ScAlO3 (space group R-3); DFT-LDA (remark: doubtful); hole mass (harmonic mean over directions) 2.286 m_e
hafnium disulfide (space group Pca2$_1$); GGA-PBE; hole mass (harmonic mean over directions) 0.362 m_e
Al12P9SbAs2 (space group Cm); r2SCAN meta-GGA; hole mass (harmonic mean over directions) 0.349 m_e; energy of mixing from Al4P3As and Al4P3Sb in the R3m structure -0.755 meV/atom
1T-hafnium diselenide (space group P$\bar{3}$m1), sheet, 3 monolayers; GLLB-SC; hole mass (harmonic mean over directions) 0.221 m_e
In$_3$GaAl$_2$As$_6$ (indium gallium aluminum arsenide) (space group Pm); revPBE+D3(BJ); hole mass (harmonic mean over directions) 0.076 m_e
KNaPd$_4$O$_6$ (potassium sodium palladium oxide) (space group R3m); GGA-PBE (remark: doubtful: the gap is so narrow that the bands may be inverted); hole mass (harmonic mean over directions) 1.102 m_e
Al$_5$InP$_6$ (aluminum indium phosphide) (space group Cm); r2SCAN meta-GGA; hole mass (harmonic mean over directions) 0.345 m_e
Li4SrN2 (space group I41/amd); vdW-DF-cx; hole mass (harmonic mean over directions) 4.517 m_e
lithium thiogallate (space group I$\bar{4}$2d); optB88-vdW; hole mass (harmonic mean over directions) 0.571 m_e
Sc$_2$In$_2$AlN$_5$ (scandium indium aluminum nitride) (space group C2/m); GGA-PBEsol (remark: doubtful); hole mass (harmonic mean over directions) 0.709 m_e
NaO3Br (space group P213); GGA-PBEsol; hole mass (harmonic mean over directions) 3.566 m_e
InAl$_4$Sb$_5$ (indium aluminum antimonide) (space group Imm2); vdW-DF-cx; hole mass (harmonic mean over directions) 0.142 m_e
MgZn$_4$Te$_5$ (magnesium zinc telluride) (space group R3m); r2SCAN meta-GGA; hole mass (harmonic mean over directions) 0.274 m_e
W$_2$S$_3$Se (space group Cm), sheet, 2 monolayers; DFT-LDA; hole mass (harmonic mean over directions) 0.954 m_e
In$_2$SeS (space group P3m1), sheet, 3 monolayers; PBE+D3(BJ); hole mass (harmonic mean over directions) 1.988 m_e
AgNaTiO$_3$ (silver sodium titanium oxide) (space group C2/c); GGA-PBEsol; hole mass (harmonic mean over directions) 1.815 m_e
Y$_3$Sc$_2$InN$_6$ (yttrium scandium indium nitride) (space group Cm); GGA-PBEsol; hole mass (harmonic mean over directions) 0.391 m_e
Hf3Zr3N6S2O (space group Cm); GGA-PBEsol; hole mass (harmonic mean over directions) 0.578 m_e; energy of mixing from HfZrN2O and HfZrN2S in the Cm structure 51.22 meV/atom
alpha-sodium thiophosphate; r2SCAN+D3(BJ); hole mass (harmonic mean over directions) 1.050 m_e
CsRbO$_2$ (cesium rubidium oxide) (space group Imm2); GGA-PBEsol; hole mass (harmonic mean over directions) 1.785 m_e; shear modulus (Hill average) 5.30 GPa; Young's modulus (Hill average) 14.90 GPa; Poisson's ratio (Hill average) 0.405; longitudinal speed of sound in a polycrystal 2.744 km/s
aluminium phosphate (space group I$\bar{4}$); DFT-LDA; hole mass (harmonic mean over directions) 3.718 m_e
SnGe$_5$C$_6$ (space group Cm); r2SCAN meta-GGA; hole mass (harmonic mean over directions) 0.353 m_e
Hf$_2$ZrS$_4$Se$_2$ (space group C2/m); PBE+D3(BJ); hole mass (harmonic mean over directions) 0.388 m_e
Rb$_2$TeBr$_5$Cl (space group I4mm); DFT-LDA (remark: doubtful); hole mass (harmonic mean over directions) 1.101 m_e
RbAlHf$_2$SO$_5$ (space group Pmmm); DFT-LDA (remark: doubtful); hole mass (harmonic mean over directions) 1.837 m_e
copper iodide (space group P3m1), sheet, layer count 1; PBEsol+D3(BJ); hole mass (harmonic mean over directions) 0.513 m_e
Li2CuAgGa4S8 (space group Amm2); GGA-PBEsol (remark: doubtful); hole mass (harmonic mean over directions) 0.736 m_e
Sn$_2$GeN$_4$ (space group P2$_1$/m); r2SCAN meta-GGA (remark: doubtful); hole mass (harmonic mean over directions) 5.182 m_e
Ba$_4$ZnCd$_3$O$_4$Se$_4$ (space group Pm); PW91; hole mass (harmonic mean over directions) 0.421 m_e
germanium disulfide (space group P4$_2$/nmc); r2SCAN+D3(BJ); hole mass (harmonic mean over directions) 1.167 m_e
BiGaO$_3$ (bismuth gallium oxide) (space group R32); r2SCAN+rVV10; hole mass (harmonic mean over directions) 1.154 m_e
PbGeTi$_2$O$_6$ (space group I4mm); r2SCAN meta-GGA; hole mass (harmonic mean over directions) 0.744 m_e